First-principles data

Crystal, System, Functional, Remark, ΔE_r for forming the adsorbed products from the non-interacting reactants [eV], "ΔE, separated reactants → separated products [eV]"
amorphous HfO2 surface with an OH density of 6.7 nm⁻², "reaction O-H* + Hf(NMe2)4 → O-Hf(NMe2)3* + HNMe2 (Hf(NMe2)4 = tetrakis(dimethylamido)hafnium) at a full inhibitor layer of phenylphosphonic acid (bound by PhPO3H2 + OH* → PC6H5O3* + H* + H2O; 3.3 per nm²), simulation cell cross-section 1.19 nm²", HSE06-D3(BJ)//r2SCAN+rVV10, "not checked against measurements; a surface atom is drawn up, over an unknown barrier; one patch of a glass that a learned potential made", 0.91, 0.29